First-principles data

Task: estimate the HISS result for interstitial O near the interface of amorphous SiO2 on amorphous InGaZnO4 (model 2) (5.1 Å into the amorphous SiO2 from interface 1, bonded to 2 Si at charge 0) (remark: one site in one model; shallow levels aren't counted; the defect moves or rebonds away from this site).
Answer: Fermi-level-independent charge state in the band gap of amorphous InGaZnO$_{4}$ 0.00 e

Task: estimate the HSE06 ΔSCF on r²SCAN geometries result for a pair made of a Zr-on-Sc substitution and a F-on-O substitution (ZrSc–FO) in cubic Sc$_{2}$O$_{3}$ (Ia$\bar{3}$, #206) (charge 0, on the Sc site with 6 O at 2.08 to 2.16 Å, atom: Zr with 5 O at 2.05 to 2.24 Å and 1 F at 2.64 Å, part of the defect) (remark: such values missed their lab check, which had only other elements).
Answer: Zr 3d core-level shift with respect to Zr_Sc in the +1 charge state -2.16 eV

Task: estimate the HSE06 hybrid DFT result for a Pd-on-Mg substitution (PdMg) in ordered Mg$_{0.75}$Cd$_{0.25}$Te (P$\bar{4}$3m, #215) (atomically ordered alloy) (remark: spin-orbit coupling matters here, and is left out; less sure for a partly filled d or f shell; the host's gap may be too narrow).
Answer: E(+1/0) - E$_{VBM}$ 0.40 eV, donor ionization energy (+1/0) 2.35 eV, acceptor ionization energy (0/-1) 1.25 eV, E$_{CBM}$ - E(0/-1) 1.50 eV, E(-1/-2) - E$_{VBM}$ 2.41 eV and E$_{CBM}$ - E(-1/-2) 0.35 eV

Task: estimate the TASK result for a Si vacancy with added 2 H near the interface of nitrided SiO2 on 4H-SiC(11-20) (distance 2.2 Å from interface 1 into 4H-SiC) (remark: one site in one model; the same calculation in HSE06 missed its lab check).
Answer: thermodynamic transition level ε(-1/-2) relative to the 4H-SiC valence band maximum 1.86 eV

Task: estimate the optB88-vdW//rev-vdW-DF2 result for Al(CH3) adsorbed on Al/Rh-terminated RhAl(110) precovered with 5.9 Al(CH3) per nm² (1.01 nm² cell) (remark: the same calculation in rev-vdW-DF2 missed its lab check on clean surfaces).
Answer: formation energy E$_{f}$ with respect to solid aluminum and gaseous CH$_{4}$ and H$_{2}$ -0.08 eV and change in E$_{ads}$ with respect to the pristine surface (positive = less strongly bound) 0.95 eV

Task: estimate the r²SCAN on HSE06 geometries result for a pair made of an interstitial K atom and a C-on-O substitution ($\mathrm{K_{i}}$–$\mathrm{C_{O}}$) in alpha-quartz SiO$_{2}$ (P3$_{2}$21, #154) (charge 0, spin 1/2, about C1 symmetry, nucleus: K with 8 O at 2.48 to 3.01 Å, part of the defect, 4.96 Å from the atom with the most spin).
Answer: net spin within the atom's Voronoi cell 0.000 electrons

Q: What does ωB97M-V/SMD//B3LYP-D4 with no outer waters give for the aqueous conversion of [Zr(C8H4O4)(OH)2(H2O)3] (capped octahedral, singlet, ligand bound by 2 carboxyl O) to [Zr(C8H4O4)(OH)2(H2O)2] (octahedral, singlet, ligand bound by 2 carboxyl O) (balanced by liquid water; ligand, in any protonation state: phthalate) (remark: not checked against measurements)?
A: The change in standard Gibbs free energy at 25 °C is -5.0 kJ mol⁻¹.

Task: estimate the PBE0-D4//rev-vdW-DF2 result for the sublimation Ga2(C5H4N)2(Me)4(s) → Ga2(C5H4N)2(Me)4(g) (C5H4N has SMILES [c-]1ccccn1) (molecular crystal, C2/c, Z = 4 (primitive cell), ordered model of the disordered structure) (remark: the same calculation in rev-vdW-DF2 missed its lab check on differences between like compounds).
Answer: static sublimation energy without vibrational contributions 124.6 kJ mol⁻¹, ΔH$_{sub}$(298 K) 120.3 kJ mol⁻¹ and van der Waals (D4) contribution to the static-lattice sublimation energy 130.8 kJ mol⁻¹

Task: estimate the LAK on r²SCAN geometries result for an In atom (bonded to 5 O; to 6 O without the defect; 2.36 Å from the defect) at an O vacancy holding one H (charge +1; as H on metal; the missing O was bonded to 4 In; nearest metals In at 2.2 Å, In at 2.3 Å, In at 2.3 Å, In at 2.4 Å and In at 3.6 Å) in a-In-Ga-O (cation ratio In:Ga = 3:1) (remark: such values missed their lab check, which had only other elements; a learned potential made the glass).
Answer: ¹¹⁵In quadrupolar coupling constant C_Q -245 MHz

Q: What does binary-encounter-Bethe (BEB) theory on G0W0 levels//ωB97X-D3(BJ) give for gaseous Cr(OAc)3 (name: tris(acetato)chromium) (remark: not checked against measurements)?
A: The electron-impact ionisation rate coefficient for Maxwellian electrons at kT = 2 eV is 3.2e-16 m³/s, the electron-impact ionisation rate coefficient for Maxwellian electrons at kT = 3 eV is 3.3e-15 m³/s, the electron-impact ionisation rate coefficient for Maxwellian electrons at kT = 5 eV is 2.6e-14 m³/s and the electron-impact ionisation rate coefficient for Maxwellian electrons at kT = 10 eV is 1.5e-13 m³/s.

Q: What does r²SCAN ΔSCF on r²SCAN+rVV10 geometries give for a C atom (bonded to 3 H and N; C-N 1.45 Å; one of 4 alike) of intact adsorbed Sn(NMe2)4 on clean Al(111) surface (areal coverage of 0.91 per square nanometer) (remark: not checked against measurements; partly dissociated, with a bond stretched by over 18%; at best metastable, as a reacted form is lower; the hole is probably overscreened in this small cell; a charge-transfer final state, so the main line may lie higher)?
A: The vacuum-referenced C 1s binding-energy shift (using the adsorbate-free surface work function) relative to C bonded to 3 H and N in gaseous Sn(NMe2)4 is -1.19 eV and the final-state (screening) part of the C 1s shift (relative to C bonded to 3 H and N in gaseous Sn(NMe2)4, after adding the adsorbate-free surface's work function) is -1.47 eV.

Task: estimate the LAK on r²SCAN geometries result for a Ga atom (bonded to 6 O; to 5 O without the defect; 2.57 Å from the defect) at an O vacancy (charge +2; the missing O was bonded to 1 In and 2 Ga; nearest metals In at 1.9 Å, Ga at 2.0 Å, Ga at 2.6 Å, Ga at 2.7 Å and In at 3.3 Å) in a-In-Ga-O (cation ratio In:Ga = 1:5) (remark: such values missed their lab check; a learned potential made the glass; includes a lasting rearrangement of the glass).
Answer: ⁷¹Ga quadrupolar coupling constant C_Q -11.5 MHz

Q: What does ωB97M-V/C-PCM//B3LYP-D4 give for the aqueous cleavage of the Si-Cl bond of Si(SiH3)3-Cl (a cluster model of silicon after a halogen's etch) by acid hydrolysis with H3O⁺ (1 further explicit water, etchant at 1 mol/L, direct path with no adduct) (remark: this method missed its lab check; with so few waters the separated reactants lie too high, so the etchant seems too reactive)?
A: The complexation free energy at 25 °C (reactant complex minus separated reactants) is 36.8 kJ mol⁻¹.

Task: estimate the r²SCAN+rVV10 result for the etch step *OH + *OH → *O + H2O(g) (H2O forming from OH and a neighbouring OH; once the site has reacted with 2 HCl) on bare rutile SnO2(110) (1.29 nm² cell) (remark: not checked against measurements; sensitive to the slab's thickness; the initial surface may have a lower form).
Answer: E$_{a}$ 2.35 eV and reverse barrier from the adsorbed products 0.71 eV

Task: estimate the transition-state theory with Eckart tunneling on r²SCAN-D4//ωB97X-D3(BJ) result for the gas-phase abstraction by CH$_{3}$ from V(N(CH$_{3}$)$_{2}$)4, giving V(CH$_{3}$NCH$_{2}$)(N(CH$_{3}$)$_{2}$)3 + CH$_{4}$ (remark: not checked against measurements).
Answer: log10 of the high-pressure-limit rate constant (cm³ molecule⁻¹ s⁻¹) at 100 °C -14.2, log10 of the high-pressure-limit rate constant (cm³ molecule⁻¹ s⁻¹) at 200 °C -13.9, log10 of the high-pressure-limit rate constant (cm³ molecule⁻¹ s⁻¹) at 300 °C -13.7 and log10 of the high-pressure-limit rate constant (cm³ molecule⁻¹ s⁻¹) at 400 °C -13.5

Q: What does PBEsol on r²SCAN+rVV10 geometries give for the Ru/o-ZrO$_{2}$/Ru stack in short circuit ((111)-oriented Pca2_1 film, (0001)-oriented metal) (6 cation planes thick, hcp Ru strained to fit the film, abrupt single-domain model, polarization counted from cubic fluorite, with 1/2 O added for each outermost cation at its top interface, polarized toward the top interface) (remark: the same calculation in HSE06 missed its lab check)?
A: The E$_{C}$ − E$_{F}$ at the interface that the polarisation points away from is 1.43 eV, the Φ$_{n}$ (P pointing toward the interface) is 1.90 eV, the E$_{F}$ − E$_{V}$ at the interface that the polarisation points away from is 2.40 eV and the depth of the valence-band maximum below the electrode Fermi level (P toward the interface) is 1.94 eV.